Calculated properties

We ran GGA-PBEsol on CsLuS2O8 (P-3m1) (remark: without LO-TO splitting) and found that its highest-frequency Γ mode without LO–TO splitting is 1262 cm-1.
We ran r²SCAN on ordered AlAs0.5Sb0.5 (P-4m2) (-1.2% biaxial strain in the (001) plane) (remark: without LO-TO splitting) and found that its highest-frequency Γ mode without LO–TO splitting is 372 cm-1.
We ran GGA-PBEsol on B2 PdCu (Pm-3m) (remark: without LO-TO splitting) and found that its highest-frequency Γ mode without LO–TO splitting is 223 cm-1.
When MgCd3STe3 (P3m1) is calculated with GGA-PBEsol (remark: without LO-TO splitting), the highest-frequency Γ mode without LO–TO splitting is 273 cm-1.